Relaxed structures from a DFT study of Bi on Ge's site at the perfect screw dislocation in Ge (Fd-3m)

They can include metastable forms and reference structures, such as a clean host or a free molecule. Learned potentials proposed many of the starting structures, and made any amorphous part.

The defect in the dipole's cell (BiGe575, charge +1), relaxed in r2SCAN:
576
Lattice="21.2816 -19.7002 2.0054 20.7081 19.7002 -2.014 0 0 16.0607" pbc="T T T"
Ge 30.171 10.256 -1.001
Ge 27.836 9.486 -0.772
Ge 13.868 6.901 -0.661
Ge 13.873 9.359 -0.727
Ge 25.52 6.197 -0.558
Ge 16.19 10.204 -0.584
Ge 23.175 10.288 -0.565
Ge 16.19 12.665 -0.55
Ge 25.487 13.593 -0.606
Ge 18.554 6.137 -0.488
Ge 20.867 6.983 -0.477
Ge 20.858 9.443 -0.522
Ge 23.168 12.749 -0.514
Ge 18.504 13.507 -0.472
Ge 18.586 3.68 -0.342
Ge 18.481 15.965 -0.336
Ge 20.786 16.823 -0.313
Ge 20.723 19.278 -0.057
Ge 14.19 -0.475 0.048
Ge 16.447 0.378 -0.033
Ge 40.82 0.407 0.001
Ge 5.841 0.471 0.084
Ge 25.746 -3.664 0.411
Ge 14.115 -2.938 0.373
Ge 5.716 2.919 0.373
Ge 36.102 3.652 0.405
Ge 29.932 0.678 0.46
Ge 33.782 2.821 0.547
Ge 28.066 -2.816 0.562
Ge 8.049 3.668 0.629
Ge 11.826 -6.294 0.748
Ge 11.836 -3.875 0.668
Ge 8.047 6.146 0.732
Ge 30.459 -6.981 0.873
Ge 31.347 6.982 0.887
Ge 10.361 9.413 1.01
Ge 31.358 9.442 0.955
Ge 9.472 -6.983 1.085
Ge 10.361 6.946 1.091
Ge 32.78 -6.193 1.232
Ge 28.987 6.314 1.232
Ge 12.699 10.18 1.237
Ge 28.965 3.899 1.334
Ge 26.674 10.295 1.288
Ge 26.674 12.763 1.348
Ge 32.789 -3.715 1.357
Ge 7.065 -2.774 1.439
Ge 12.754 2.796 1.404
Ge 15.053 6.103 1.396
Ge 17.364 9.399 1.44
Ge 24.349 9.475 1.425
Ge 15.017 13.478 1.447
Ge 15.072 3.642 1.549
Ge 22.04 6.169 1.539
Ge 17.371 6.94 1.492
Ge 24.354 7.015 1.46
Ge 19.68 10.243 1.485
Ge 19.672 12.701 1.529
Ge 21.984 13.546 1.519
Ge 4.751 -3.639 1.562
Ge 35.118 -2.943 1.589
Ge 26.696 2.926 1.602
Ge 10.755 -0.568 1.673
Ge 19.759 2.857 1.702
Ge 22.064 3.709 1.679
Ge 21.953 16.003 1.662
Ge 35.026 -0.498 1.924
Ge 26.601 0.459 1.933
Ge 17.538 -0.455 2.035
Ge 24.35 -0.4 2.005
Ge 2.296 0.44 1.986
Ge 12.972 0.369 1.963
Ge 19.838 0.403 1.981
Ge 37.334 0.38 1.996
Ge 6.977 -0.34 2.114
Ge 20.045 -16.839 2.274
Ge 22.35 -15.983 2.297
Ge 22.231 -3.701 2.304
Ge 17.594 -2.911 2.277
Ge 24.535 -2.845 2.349
Ge 22.322 -13.525 2.433
Ge 19.954 -6.999 2.439
Ge 22.267 -6.157 2.45
Ge 15.287 -3.755 2.382
Ge 37.267 2.829 2.362
Ge 4.547 3.74 2.387
Ge 17.668 -12.754 2.477
Ge 24.637 -12.686 2.51
Ge 17.651 -10.295 2.529
Ge 24.633 -10.225 2.544
Ge 19.969 -9.457 2.484
Ge 15.301 -6.211 2.523
Ge 15.347 -13.585 2.572
Ge 26.952 -6.925 2.62
Ge 10.626 -2.892 2.614
Ge 12.985 -9.492 2.738
Ge 26.95 -9.383 2.686
Ge 12.988 -7.042 2.742
Ge 29.304 -3.655 2.695
Ge 32.548 3.663 2.686
Ge 29.291 -6.131 2.814
Ge 9.202 3.005 2.763
Ge 32.545 6.13 2.813
Ge 9.105 0.596 3.047
Ge 30.058 0.635 3.047
Ge 30.172 10.273 3.022
Ge 33.988 -7.068 3.237
Ge 8.298 -6.127 3.164
Ge 11.551 6.109 3.17
Ge 8.316 -3.653 3.283
Ge 30.191 3.049 3.252
Ge 11.554 3.639 3.315
Ge 27.832 7.044 3.301
Ge 13.87 9.386 3.295
Ge 27.838 9.499 3.281
Ge 31.611 -2.89 3.361
Ge 13.875 6.923 3.362
Ge 16.193 10.208 3.432
Ge 23.171 10.279 3.448
Ge 25.483 13.58 3.397
Ge 18.546 6.13 3.525
Ge 25.516 6.208 3.468
Ge 20.862 6.977 3.535
Ge 20.854 9.436 3.49
Ge 16.188 12.667 3.464
Ge 23.166 12.739 3.498
Ge 18.501 13.513 3.544
Ge 36.289 -3.764 3.595
Ge 3.547 -2.836 3.631
Ge 16.264 2.816 3.617
Ge 25.529 3.75 3.601
Ge 38.596 -2.913 3.695
Ge 23.227 2.896 3.713
Ge 18.575 3.67 3.67
Ge 18.478 15.972 3.682
Ge 20.782 16.826 3.707
Ge 38.555 -0.456 3.945
Ge 27.93 -0.345 3.891
Ge 3.383 -0.393 3.983
Ge 20.989 -0.422 4.024
Ge 16.309 0.37 3.988
Ge 23.265 0.442 3.997
Ge 33.967 0.382 4.024
Ge 40.851 0.404 3.992
Ge 20.708 19.279 3.987
Ge 13.99 -0.49 4.098
Ge 5.641 0.459 4.065
Ge 23.525 -16.807 4.276
Ge 18.872 -16.024 4.32
Ge 18.761 -3.732 4.303
Ge 21.065 -2.877 4.279
Ge 31.757 -0.57 4.316
Ge 18.788 -6.189 4.44
Ge 25.735 -3.645 4.423
Ge 14.113 -2.938 4.387
Ge 5.714 2.921 4.39
Ge 36.075 3.651 4.433
Ge 18.837 -13.564 4.463
Ge 25.809 -13.504 4.52
Ge 21.154 -12.719 4.452
Ge 21.141 -10.259 4.495
Ge 23.46 -9.418 4.536
Ge 16.474 -7.027 4.519
Ge 23.45 -6.956 4.484
Ge 28.051 -2.782 4.543
Ge 14.169 -12.778 4.63
Ge 16.481 -9.486 4.553
Ge 25.77 -6.112 4.581
Ge 11.78 -3.686 4.644
Ge 33.757 2.81 4.585
Ge 28.13 -12.69 4.695
Ge 14.165 -10.324 4.695
Ge 28.129 -10.233 4.709
Ge 11.781 -6.164 4.749
Ge 7.993 3.857 4.685
Ge 8.002 6.276 4.762
Ge 30.467 -6.992 4.889
Ge 31.353 6.964 4.892
Ge 30.458 -9.453 4.964
Ge 10.366 9.421 5.024
Ge 31.355 9.429 4.966
Ge 9.466 -6.962 5.112
Ge 10.357 6.961 5.098
Ge 32.822 -6.303 5.222
Ge 32.835 -3.88 5.297
Ge 29.032 6.18 5.255
Ge 12.697 10.196 5.275
Ge 26.654 10.326 5.307
Ge 7.076 -2.816 5.42
Ge 29.025 3.708 5.368
Ge 15.053 6.085 5.41
Ge 24.341 9.476 5.443
Ge 26.655 12.779 5.371
Ge 12.765 2.758 5.452
Ge 17.371 6.934 5.509
Ge 24.343 7.017 5.48
Ge 17.365 9.396 5.456
Ge 19.683 10.24 5.499
Ge 19.677 12.701 5.54
Ge 15.02 13.477 5.467
Ge 21.992 13.549 5.531
Ge 4.757 -3.66 5.563
Ge 35.113 -2.94 5.6
Ge 26.7 2.929 5.612
Ge 15.082 3.619 5.57
Ge 22.03 6.174 5.555
Ge 9.074 0.549 5.687
Ge 19.75 2.859 5.715
Ge 22.054 3.717 5.694
Ge 21.964 16.009 5.674
Ge 35.19 -0.477 5.929
Ge 26.793 0.479 5.903
Ge 17.53 -0.457 6.003
Ge 6.859 -0.388 5.978
Ge 24.485 -0.39 6.008
Ge 19.811 0.404 5.974
Ge 37.449 0.378 6.006
Ge 12.855 0.324 6.128
Ge 2.298 0.437 6.055
Ge 20.054 -16.843 6.286
Ge 22.358 -15.993 6.308
Ge 22.24 -3.691 6.323
Ge 17.585 -2.911 6.284
Ge 22.329 -13.534 6.447
Ge 15.281 -3.759 6.402
Ge 24.549 -2.837 6.373
Ge 37.285 2.822 6.363
Ge 4.544 3.739 6.4
Ge 17.662 -12.752 6.496
Ge 24.644 -12.693 6.525
Ge 17.651 -10.293 6.546
Ge 19.969 -9.453 6.503
Ge 19.958 -6.995 6.459
Ge 15.3 -6.216 6.53
Ge 22.273 -6.15 6.467
Ge 15.342 -13.588 6.6
Ge 24.632 -10.235 6.558
Ge 26.947 -6.956 6.626
Ge 9.203 2.872 6.63
Ge 12.979 -9.491 6.722
Ge 26.958 -9.422 6.692
Ge 12.978 -7.032 6.706
Ge 29.267 -3.672 6.672
Ge 32.508 3.647 6.716
Ge 29.271 -6.142 6.818
Ge 10.628 -3.02 6.778
Ge 32.525 6.122 6.834
Ge 31.723 -0.62 6.95
Ge 30.17 10.259 7.031
Ge 10.726 -0.612 7.062
Ge 8.277 -6.122 7.191
Ge 31.619 -3.034 7.216
Ge 11.53 6.105 7.177
Ge 33.986 -7.05 7.285
Ge 8.276 -3.654 7.332
Ge 11.513 3.632 7.298
Ge 27.827 7.045 7.262
Ge 13.876 9.353 7.301
Ge 27.834 9.493 7.264
Ge 30.192 2.903 7.378
Ge 13.869 6.896 7.369
Ge 16.19 10.202 7.447
Ge 25.486 13.595 7.427
Ge 18.553 6.138 7.544
Ge 25.518 6.201 7.475
Ge 20.857 9.444 7.51
Ge 23.174 10.289 7.467
Ge 16.191 12.664 7.479
Ge 23.167 12.75 7.518
Ge 36.29 -3.766 7.596
Ge 3.569 -2.841 7.637
Ge 16.281 2.825 7.646
Ge 25.529 3.744 7.617
Ge 20.866 6.984 7.556
Ge 18.505 13.505 7.558
Ge 38.592 -2.913 7.717
Ge 23.223 2.895 7.719
Ge 18.585 3.681 7.691
Ge 18.482 15.963 7.693
Ge 20.786 16.822 7.717
Ge 33.852 0.329 7.877
Ge 38.55 -0.459 7.992
Ge 3.527 -0.393 8.006
Ge 20.972 -0.422 8.014
Ge 27.823 -0.393 8.017
Ge 16.446 0.379 8
Ge 23.269 0.438 7.963
Ge 40.827 0.407 8.028
Ge 20.727 19.277 7.971
Ge 14.189 -0.474 8.081
Ge 5.843 0.471 8.114
Ge 23.519 -16.806 8.302
Ge 18.879 -16.019 8.329
Ge 18.753 -3.727 8.315
Ge 21.058 -2.875 8.291
Ge 30.034 0.567 8.255
Ge 25.74 -3.669 8.437
Ge 14.115 -2.937 8.404
Ge 5.717 2.919 8.403
Ge 36.077 3.628 8.43
Ge 18.843 -13.562 8.474
Ge 25.811 -13.504 8.545
Ge 21.156 -12.72 8.462
Ge 21.143 -10.262 8.507
Ge 23.46 -9.422 8.549
Ge 16.465 -7.028 8.535
Ge 23.447 -6.964 8.498
Ge 18.78 -6.186 8.454
Ge 14.15 -12.77 8.647
Ge 16.474 -9.487 8.57
Ge 25.767 -6.131 8.591
Ge 28.056 -2.821 8.571
Ge 33.762 2.762 8.557
Ge 14.146 -10.302 8.708
Ge 11.836 -3.874 8.699
Ge 8.05 3.667 8.659
Ge 28.124 -12.67 8.762
Ge 28.125 -10.218 8.754
Ge 11.826 -6.293 8.779
Ge 8.047 6.146 8.762
Ge 30.462 -6.985 8.894
Ge 31.349 6.978 8.912
Ge 30.463 -9.45 8.979
Ge 10.361 9.412 9.038
Ge 31.358 9.439 8.985
Ge 9.472 -6.981 9.117
Ge 10.361 6.946 9.121
Ge 32.786 -6.206 9.241
Ge 32.804 -3.738 9.312
Ge 28.984 3.87 9.335
Ge 28.995 6.29 9.251
Ge 12.7 10.176 9.262
Ge 26.674 10.297 9.323
Ge 12.753 2.797 9.435
Ge 15.052 6.105 9.429
Ge 26.673 12.764 9.382
Ge 7.065 -2.774 9.47
Ge 17.371 6.941 9.524
Ge 24.353 7.017 9.493
Ge 17.363 9.4 9.472
Ge 24.348 9.476 9.457
Ge 19.679 10.244 9.517
Ge 15.015 13.477 9.475
Ge 4.75 -3.638 9.595
Ge 35.119 -2.947 9.609
Ge 26.707 2.924 9.623
Ge 15.071 3.643 9.582
Ge 22.04 6.17 9.571
Ge 19.67 12.702 9.56
Ge 21.983 13.547 9.551
Ge 10.755 -0.567 9.704
Ge 19.759 2.858 9.735
Ge 22.064 3.711 9.712
Ge 21.952 16.004 9.694
Ge 35.028 -0.494 9.877
Ge 26.627 0.458 9.945
Ge 24.369 -0.398 10.028
Ge 2.299 0.439 10.016
Ge 12.971 0.37 9.995
Ge 19.837 0.404 10.017
Ge 37.336 0.38 10.002
Ge 17.538 -0.454 10.069
Ge 6.976 -0.34 10.146
Ge 20.046 -16.839 10.304
Ge 22.351 -15.984 10.327
Ge 22.232 -3.701 10.334
Ge 17.594 -2.911 10.309
Ge 15.286 -3.755 10.414
Ge 24.537 -2.845 10.377
Ge 37.263 2.826 10.383
Ge 4.547 3.739 10.417
Ge 22.322 -13.526 10.464
Ge 17.658 -12.764 10.507
Ge 24.637 -12.688 10.54
Ge 19.966 -9.461 10.514
Ge 19.953 -7.002 10.469
Ge 22.267 -6.158 10.479
Ge 15.337 -13.604 10.6
Ge 17.648 -10.302 10.559
Ge 24.632 -10.228 10.574
Ge 26.949 -6.932 10.647
Ge 15.301 -6.211 10.554
Ge 10.625 -2.891 10.645
Ge 26.949 -9.388 10.714
Ge 29.292 -3.674 10.699
Ge 32.548 3.65 10.69
Ge 12.985 -9.494 10.767
Ge 12.988 -7.043 10.773
Ge 29.288 -6.145 10.836
Ge 9.201 3.006 10.794
Ge 32.545 6.118 10.838
Ge 30.062 0.615 10.863
Ge 9.104 0.597 11.079
Ge 30.174 10.27 11.051
Ge 8.298 -6.127 11.196
Ge 30.203 3.01 11.25
Ge 11.55 6.111 11.2
Ge 33.99 -7.074 11.252
Ge 8.316 -3.653 11.315
Ge 31.625 -2.977 11.322
Ge 11.553 3.641 11.345
Ge 27.841 7.026 11.323
Ge 13.867 9.393 11.328
Ge 27.843 9.486 11.308
Ge 13.873 6.928 11.394
Ge 25.483 13.581 11.428
Ge 25.521 6.205 11.496
Ge 20.854 9.436 11.521
Ge 16.191 10.211 11.464
Ge 23.171 10.28 11.48
Ge 16.184 12.67 11.496
Ge 23.165 12.739 11.529
Ge 36.286 -3.763 11.618
Ge 16.263 2.817 11.649
Ge 25.538 3.747 11.623
Ge 18.546 6.13 11.556
Ge 20.861 6.977 11.566
Ge 18.498 13.515 11.576
Ge 38.594 -2.915 11.723
Ge 3.546 -2.835 11.663
Ge 23.234 2.894 11.741
Ge 18.574 3.671 11.701
Ge 18.474 15.974 11.714
Ge 20.779 16.827 11.738
Ge 27.977 -0.352 11.889
Ge 31.83 -0.606 11.964
Ge 38.555 -0.456 11.957
Ge 3.382 -0.392 12.015
Ge 16.307 0.371 12.02
Ge 23.284 0.44 12.024
Ge 34.028 0.402 12.008
Ge 40.852 0.403 12.016
Ge 20.701 19.28 12.018
Ge 13.988 -0.49 12.13
Ge 21.002 -0.422 12.054
Ge 5.639 0.459 12.097
Ge 23.525 -16.808 12.306
Ge 18.869 -16.025 12.348
Ge 18.763 -3.732 12.333
Ge 21.068 -2.877 12.309
Ge 25.74 -3.647 12.449
Ge 14.112 -2.938 12.418
Ge 5.714 2.921 12.421
Ge 18.835 -13.565 12.492
Ge 21.152 -12.721 12.482
Ge 21.14 -10.26 12.524
Ge 16.475 -7.029 12.549
Ge 23.449 -6.957 12.513
Ge 18.789 -6.19 12.471
Ge 36.076 3.65 12.46
Ge 25.808 -13.505 12.55
Ge 16.48 -9.488 12.583
Ge 23.459 -9.42 12.566
Ge 25.77 -6.115 12.608
Ge 28.062 -2.79 12.558
Ge 33.751 2.817 12.603
Ge 14.166 -12.784 12.657
Ge 28.13 -12.692 12.725
Ge 14.164 -10.328 12.724
Ge 28.128 -10.235 12.738
Ge 11.779 -3.686 12.675
Ge 7.993 3.858 12.716
Ge 11.781 -6.165 12.78
Ge 8.002 6.277 12.794
Ge 30.462 -6.994 12.916
Ge 31.355 6.956 12.916
Ge 30.457 -9.455 12.992
Ge 31.356 9.423 12.995
Ge 9.466 -6.964 13.143
Ge 10.357 6.964 13.13
Ge 10.364 9.425 13.056
Ge 32.824 -6.319 13.24
Ge 32.842 -3.897 13.307
Ge 29.041 6.156 13.278
Ge 12.693 10.207 13.309
Ge 26.657 10.32 13.333
Ge 29.037 3.675 13.385
Ge 15.051 6.088 13.441
Ge 26.657 12.775 13.399
Ge 7.075 -2.815 13.451
Ge 12.764 2.758 13.482
Ge 17.37 6.935 13.54
Ge 24.346 7.014 13.508
Ge 17.364 9.397 13.486
Ge 24.343 9.474 13.472
Ge 19.682 10.241 13.529
Ge 15.016 13.48 13.5
Ge 4.756 -3.659 13.595
Ge 35.113 -2.944 13.63
Ge 26.706 2.924 13.638
Ge 15.08 3.621 13.6
Ge 22.032 6.173 13.584
Ge 19.675 12.702 13.571
Ge 21.991 13.55 13.562
Ge 9.073 0.55 13.719
Ge 19.752 2.858 13.744
Ge 22.057 3.715 13.721
Ge 21.963 16.01 13.704
Ge 35.212 -0.476 13.941
Ge 26.834 0.476 13.917
Ge 17.534 -0.458 14.032
Ge 6.858 -0.388 14.01
Ge 24.513 -0.391 14.033
Ge 19.816 0.403 14.001
Ge 37.469 0.383 14.026
Ge 2.292 0.437 14.086
Ge 12.853 0.324 14.158
Ge 20.052 -16.844 14.313
Ge 22.357 -15.995 14.337
Ge 17.586 -2.912 14.314
Ge 15.282 -3.76 14.432
Ge 22.246 -3.69 14.352
Ge 24.559 -2.837 14.402
Ge 37.288 2.827 14.391
Ge 4.543 3.739 14.431
Ge 22.327 -13.536 14.476
Ge 17.661 -12.753 14.526
Ge 19.969 -9.453 14.533
Ge 19.959 -6.994 14.489
Ge 22.276 -6.15 14.497
Ge 15.34 -13.589 14.629
Ge 24.642 -12.697 14.555
Ge 17.651 -10.293 14.576
Ge 24.628 -10.24 14.589
Ge 15.3 -6.218 14.56
Ge 26.953 -9.432 14.723
Ge 12.978 -7.034 14.736
Ge 26.934 -6.97 14.657
Ge 29.231 -3.703 14.707
Ge 9.203 2.873 14.66
Ge 12.979 -9.493 14.751
Ge 10.627 -3.02 14.808
Ge 32.506 3.645 14.755
Ge 29.257 -6.167 14.851
Bi 31.664 -0.545 14.872
Ge 32.521 6.124 14.867
Ge 10.725 -0.612 15.093
Ge 8.277 -6.124 15.22
Ge 11.53 6.106 15.207
Ge 33.977 -7.035 15.325
Ge 31.601 -3.196 15.264
Ge 11.513 3.633 15.328
Ge 27.831 7.035 15.285
Ge 8.276 -3.655 15.363
Ge 30.179 2.938 15.447
Ge 36.284 -3.762 15.634
Ge 25.533 3.74 15.645
Ge 38.588 -2.91 15.749
Ge 3.568 -2.839 15.667
Ge 16.282 2.824 15.674
Ge 23.225 2.893 15.747
Ge 38.538 -0.457 16.032
Ge 3.523 -0.392 16.037
Ge 20.978 -0.422 16.039
Ge 23.279 0.436 15.986
Ge 34.013 0.411 15.953
Ge 27.806 -0.388 16.074
Ge 23.518 -16.806 16.332
Ge 18.755 -3.727 16.344
Ge 21.061 -2.876 16.32
Ge 18.883 -16.017 16.358
Ge 18.844 -13.56 16.504
Ge 21.158 -12.719 16.492
Ge 21.144 -10.261 16.538
Ge 23.449 -6.961 16.53
Ge 18.781 -6.186 16.484
Ge 25.81 -13.504 16.576
Ge 16.474 -9.488 16.6
Ge 23.461 -9.421 16.58
Ge 16.465 -7.028 16.565
Ge 25.769 -6.127 16.624
Ge 14.15 -12.77 16.678
Ge 14.145 -10.302 16.738
Ge 28.124 -12.67 16.793
Ge 28.124 -10.217 16.786
Ge 30.462 -9.448 17.013
